Computed values

strontium platinum tungsten oxide SrPtWO6 (P312) by GGA-PBEsol -> E_form -1.9 eV per atom